HSE06 run on Cl6 Li2 Rb1 Y1(11-20) (R-3), film 6.5 angstroms in thickness finished: mean distance to the closest neighbouring atom = 2.515 Å, height difference between the highest and lowest nuclei in the film = 5.417 Å, smallest interatomic separation = 2.260 Å
HISS run on MnAgAl2 (P4/mmm) finished: DOS within ~0.4 eV of EF = 0.229 states/eV per atom, spin polarization P close to the Fermi level = -1.99 %, maximum atom-resolved spin moment = 3.735 Bohr magnetons
HSE12s run on La4O (R-3m), Cl substituting for O, 1 in 7 finished: DOS within ~0.4 eV of EF = 0.878 states/eV per atom
B3PW91 run on 3R-WSe2 finished: computed band gap = 1.95 eV [experiment: WSe2 (P63/mmc): band gap 1.2 eV (n-type)]
LDA+SOC run on Sc3 Zr1, (0001) slab, ≈8 Å thick, Sc → Hf substitution at the outermost Sc sites finished: DOS within ~0.2 eV of EF = 2.006 states/eV per atom
MACE-MPA-0 (machine-learned potential) run on Ca2 Mn2 N1 P2 (C2/m) finished: formation enthalpy = -0.95 eV per atom
PBEsol run on Al1 Cu1 Zn2(100) (Pmmn), film 8.6 angstroms in thickness (remark: doubtful) finished: DOS within ~0.2 eV of EF = 0.291 states/eV per atom
HSE06 run on Ba1 Cu1 Si1 (P213) (remark: doubtful: it includes the strain energy of another functional's geometry) finished: formation enthalpy = -0.29 eV per atom
PBEsol run on As2 Cd1 Sn2(11-20) (R-3m), film 4.0 angstroms in thickness finished: computed band gap = 0.00 eV
MS1 run on Pt2Pd7 (P-62m) finished: DOS within ~0.4 eV of EF = 1.634 states/eV per atom
PBEsol run on TiNb2Cu12 (I4/m) finished: mean atomic volume = 12.5 Å³/atom
LDA run on RuGeSi (P4/nmm), (001) surface, 16.1 Å film (remark: doubtful: it includes the strain energy of another functional's geometry) finished: γ_surf = 1.31 J/m^2